Computed values

We ran HISS + transition-state theory with r²SCAN prefactors on an O vacancy in amorphous In-Ti oxide (In:Ti = 5:1) (mean over sites) (remark: a learned potential made the glass; not checked against measurements) and found that its log10(rate/s⁻¹) at T = 100 °C, vacancy migration by the lowest-barrier single hop, charge +2 is 5.0 and its log10(rate/s⁻¹) at T = 250 °C, vacancy migration by the lowest-barrier single hop, charge +2 is 7.2.